1. hexagonal PbInSi (#194), at 1 GPa: r2SCAN density of states within about 0.2 eV of the Fermi energy 0.410 states/eV per atom
2. tetragonal NbFeSn2O6 (#123): r2SCAN density of states within about 0.2 eV of the Fermi energy 0.124 states/eV per atom, spin polarisation near the Fermi level -18.94 %, max. atomic spin moment ms 3.996 Bohr magnetons
3. cubic SnAg2Cd (#225): PBEsol density of states within about 0.2 eV of the Fermi energy 0.318 states/eV per atom, average electron speed at the Fermi level 10.64 10⁵ m/s
4. cubic PbNa (#221): r2SCAN density of states within about 0.2 eV of the Fermi energy 0.391 states/eV per atom, average electron speed at the Fermi level 13.31 10⁵ m/s
5. cubic elemental iron (#229): r2SCAN density of states within about 0.2 eV of the Fermi energy 0.738 states/eV per atom, average electron speed at the Fermi level 4.569 10⁵ m/s, spin polarisation near the Fermi level -65.29 %, max. atomic spin moment ms 2.794 Bohr magnetons; vs observed: ordered moment 2.18 μB (for Fe, spin moment, 3d plus 4s, neutron diffraction)
6. orthorhombic W2O3S3 (#35), at 1 GPa: rev-vdW-DF2 (remark: doubtful) density of states within about 0.2 eV of the Fermi energy 0.108 states/eV per atom
7. tetragonal ZrHfN2 (#123), -2% biaxial strain in the (001) plane: LDA density of states within about 0.2 eV of the Fermi energy 0.290 states/eV per atom, average electron speed at the Fermi level 10.49 10⁵ m/s, strain energy per atom 22.46 meV/atom, mean in-plane stress (negative in compression) -16.11 GPa
8. NbAs (P63/mmc): PBEsol density of states within about 0.2 eV of the Fermi energy 0.382 states/eV per atom, average electron speed at the Fermi level 2.980 10⁵ m/s, Voigt–Reuss–Hill shear modulus 99.55 GPa, Young's modulus (Voigt–Reuss–Hill average) 250.6 GPa, stiffness matrix element C11 223.5 GPa, stiffness matrix element C12 114.6 GPa